Computed values

Q: What does r2SCAN give for trigonal Sr₃S₂Se in P-3m1?
A: The ΔH_f is -2.4 eV/atom.

Task: estimate the N12 result for Be2Si2P3Sb in C2.
Answer: ΔH_f -0.2 eV/atom

Q: What does PET-OMat-S (machine-learned potential) give for tetragonal IrCu in P4mm?
A: The ΔH_f is 0.1 eV/atom.

Task: estimate the SCAN+rVV10 result for NaTlS in P3m1.
Answer: ΔH_f -0.8 eV/atom

Task: estimate the r2SCAN result for monoclinic MgV₂S₆ in C2/m.
Answer: ΔH_f -0.9 eV/atom

Task: estimate the r2SCAN result for tetragonal TaGeSi in P4/mmm.
Answer: ΔH_f -0.2 eV/atom

Task: estimate the BEEF-vdW result for monoclinic NiCu₅ in P2/m (remark: doubtful: it includes the strain energy of another functional's geometry).
Answer: ΔH_f 0.0 eV/atom

Task: estimate the LDA result for tetragonal Sn₈PbSi in I-4.
Answer: ΔH_f 0.1 eV/atom

Task: estimate the HSE06 result for tetragonal Sr₂SeH₂ in I4/mmm.
Answer: ΔH_f -1.2 eV/atom

Task: estimate the HSE06 result for trigonal Ti₅VC₆ in P-3m1 (remark: doubtful: it includes the strain energy of another functional's geometry).
Answer: ΔH_f -1.0 eV/atom

Task: estimate the PBEsol result for tetragonal Ru₂Ir₃Ag in P4/mmm.
Answer: ΔH_f 0.1 eV/atom

Task: estimate the PET-OMAD-S (machine-learned potential) result for orthorhombic CaIrCu in Imma.
Answer: ΔH_f -0.3 eV/atom

Task: estimate the AM05 result for rhombohedral InGa₄P₂Bi₃ in R3m (remark: doubtful: it includes the strain energy of another functional's geometry).
Answer: ΔH_f 0.0 eV/atom

Task: estimate the r2SCAN result for monoclinic NaTl₂InBr₄ in P2/m.
Answer: ΔH_f -1.2 eV/atom

Q: What does r2SCAN give for trigonal MgHg₅S₂Te₄ in P3m1?
A: The ΔH_f is -0.3 eV/atom.

Task: estimate the rSCAN result for tetragonal Mg₂TiSn in P4/mmm.
Answer: ΔH_f -0.2 eV/atom